GaSb [F-43m], recoiling Sb atom, bonded to 4 Ga, 144-atom cell at 0 K, kicked along [-0.08 -1 -0.75], 33° from pointing at a bonded neighbour, on a line that passes 0.7 Å from the Sb atom 4.3 Å ahead, one trajectory after a recoil of 17.2 eV by HSE06 on r2SCAN geometries (remark: not checked against measurements) => potential energy over the perfect crystal's (at the trajectory's highest frame) 14.25 eV
the reaction SiH2I2* → SiHI2* + H* on Ni/Si-terminated NiSi(111) precovered with 1.9 dmap per nm², 1.54 nm² cell, dmap: 1-dimethylamino-2-propoxide by harmonic transition-state theory on rev-vdW-DF2 (remark: this method missed its lab check on clean surfaces' barriers; the layer has a lower arrangement that the search missed) => log10 of the forward rate constant in s⁻¹ (200 °C) 12.7, log10 of the forward rate constant in s⁻¹ (300 °C) 12.8, log10 of the forward rate constant in s⁻¹ (400 °C) 12.8, log10 of the reaction probability per collision from the gas (300 °C, if the layer doesn't block it) 0.0
free-standing (001) slab of tetragonal (P42/nmc) HfO₂ with 6 cation layers, Miller indices referred to a 3.6 × 3.6 × 5.2 Å cell, 1 HCl adsorbed per 25 Å² surface cell on each side by PBEsol on r2SCAN+rVV10 geometries (remark: not checked against measurements; the film left that phase as it relaxed, and what it became depends on the search; the bare film is only metastable) => energy change from the bare film (per HCl taken up, negative if favorable) -2.024 eV
beta-gallium oxide [C2/m, no. 12], complex of magnesium on the gallium site and sulfur on the oxygen site, charge 0, spin 1/2, on the O site with 3 Ga at a mean 1.91 Å and the Ga site with 6 O at a mean 2.00 Å, about C1 symmetry, nucleus: Mg with 5 O at 1.97 to 2.14 Å and 1 S at 2.55 Å, part of the defect, 2.55 Å from the atom with the most spin by PBEsol on HSE06 geometries (remark: this charge is never the stable one; the isotropic part lacks core polarization) => isotropic ²⁵Mg hyperfine coupling a -1.53 MHz, axial ²⁵Mg hyperfine coupling b (A∥ = a + 2b) -0.77 MHz
amorphous phase of In-Ga-Zn-O with 2:1:3 cation stoichiometry, O atom (bonded to 2 In and 2 Zn; 3.68 Å from the defect) at interstitial H (charge +1; as a hydroxyl; nearest metals In at 2.6 Å, Ga at 2.6 Å, In at 2.7 Å, In at 3.1 Å and In at 3.2 Å) by r2SCAN (remark: not checked against measurements; a learned potential made the glass; includes a lasting rearrangement of the glass; without the cell's charged background, about 0.2 eV higher per unit of positive charge; with the core hole its sign may differ) => initial-state O 1s binding-energy shift (relative to its element's mean in the defect-free film) -0.35 eV, initial-state O 1s binding-energy shift (relative to the same atom without the defect) -0.05 eV
the reaction HCOOH* → HCO* + OH* on Rh(100) by rev-vdW-DF2 (remark: not checked against measurements) => reaction energy (each species adsorbed separately) -0.73 eV
substitutional Sn on an Ga site near the amorphous Al₂O₃/amorphous InGa₃Zn₂O₈ interface, z = 0.7 Å into a-InGa₃Zn₂O₈ (z = 0 at interface 1), bonding neighbors: 4 O by HSE06 (remark: one site in one model) => net spin moment (charge state -1) 0.00 μB, length of the Sn atom's shortest bond, to O (charge state -1) 2.107 Å, intrinsic atomic orbital (IAO) charge of the Sn atom (charge state -1) 1.06 e
clean Ru(0001) surface, band of the rock of CH3 bonded to C (mixed with the skeletal bend at CH bonded to two C and O; the 4th highest in wavenumber of 4 such; one mode per cell) at the reacting site after the step AlMe2(OiPr) → AlMe(OiPr)* + Me*, cell covering 1.0 square nanometres by PBEsol (remark: not checked against measurements; the product may have lower forms) => infrared intensity (per cell, field normal to the surface) 0.2 km/mol
TiSi2 [Fddd], randomly placed Cr atoms on Ti sites, 2.9 per 100 lattice sites, or 9% of the Ti sites, atoms at rest, averaged over directions by PBEsol + Kubo-Greenwood (remark: the extrapolation to zero broadening is over 20% unsure) => residual resistivity 28.3 μΩ cm, residual resistivity per defect concentration 9.9 μΩ cm per % of sites
amorphous indium gallium oxide with an atomic In:Ga ratio of 2:1, O atom (neighbours Ga at 1.88 Å (which has 5 O), Ga at 1.98 Å (6 O), In at 2.18 Å (5 O), In at 2.50 Å (4 O); 2.75 Å from the defect) at an O vacancy (charge 0; the missing O was bonded to 4 In; nearest metals In at 1.6 Å, In at 2.2 Å, In at 2.2 Å, In at 2.6 Å and In at 3.6 Å) by r2SCAN (remark: such values missed their lab check; a learned potential made the glass) => quadrupole coupling C_Q of ¹⁷O 3.61 MHz, field-gradient asymmetry η 0.88
reaction Si3H8* → SiH3SiH2* + SiH3* on Co/Si-terminated CoSi(100) precovered with 3.2 Me-amd per nm², 1.56 nm² cell, Me-amd: N,N'-dimethylacetamidinate by optB88-vdW//rev-vdW-DF2 (remark: the same calculation in rev-vdW-DF2 missed its lab check on clean surfaces' barriers; the layer has a lower arrangement that the search missed; the barrier may be far too high, as the path may not begin at the reactant's lowest pose; the barrier may be too low, as DFT didn't follow the whole path) => reverse activation barrier from the separately adsorbed products 2.62 eV, energy of the transition state relative to the gas-phase reactant 1.32 eV
amorphous indium gallium oxide with an atomic In:Ga ratio of 1:5, O atom (neighbours Ga at 1.79 Å (which has 4 O), In at 2.00 Å (4 O); 2.5 Å from the defect) at an O vacancy (charge +2; the missing O was bonded to 4 Ga; nearest metals Ga at 2.2 Å, Ga at 2.3 Å, Ga at 3.1 Å, Ga at 3.1 Å and Ga at 3.1 Å), broadened by 1 eV, energy scale aligned to the experimental peak of ZnO by LAK with a full core hole on r2SCAN geometries (remark: not checked against measurements; a learned potential made the glass; includes a lasting rearrangement of the glass) => peak cross-section of the O K-edge absorption (1st of 4 peaks) 0.46 Mb, peak cross-section of the O K-edge absorption (2nd of 4 peaks) 0.71 Mb, peak cross-section of the O K-edge absorption (3rd of 4 peaks) 0.72 Mb, peak cross-section of the O K-edge absorption (4th of 4 peaks) 0.69 Mb
the aqueous cleavage of the Si-O bond of Si(OH)3-OPO(OH)2 (a cluster model of phosphosilicate glass) by HF with H3PO4, 3 further explicit waters, etchant at 1 mol/L, its parts already together, an alternative to the lowest path found, associative path by ωB97M-V/SMD//B3LYP-D4 (remark: this method missed its lab check) => Gibbs energy barrier at 25 °C (largest rise from the reactants or any minimum reached first) 47.8 kJ/mol
germanium, complex of a lattice vacancy and an interstitial lithium atom, overall spin moment 2 μB when the defect charge is -1, 1 μB when it is -2 by r2SCAN (remark: the spin is unsure; depends on the cell's size; less sure for a partly filled level) => mass-weighted displacement ΔQ between the charge states (-1/-2) 1.13 amu^½ Å, largest displacement of an atom between the charge states (-1/-2) 0.05 Å
titanium nitride [Fm3̄m, no. 225], vacancy-mediated migration of beryllium, substitutional on the Ti site, paired with V_Ti by optB86b-vdW on r2SCAN geometries (remark: not checked against measurements; activation energies built on it missed their lab check) => migration barrier (in all three dimensions) 3.06 eV, top of the highest hop in which the guest moves (above the lowest guest-vacancy pair) 3.06 eV
amorphous Al2O3 with 7.2 OH per nm², O atom (bonded to C and Si, and to Al of the surface) of intact adsorbed SiPh(OMe)3, coverage 0.45 per nm² by PBEsol ΔSCF on r2SCAN+rVV10 geometries (remark: not checked against measurements; one small patch, and a learned potential made the glass; the surface is metastable, as it has a lower form) => core-level O 1s binding-energy shift (relative to O bonded to C and Si in gaseous SiPh(OMe)3, 1.42 and 1.63 Å from its heavy neighbours) 0.92 eV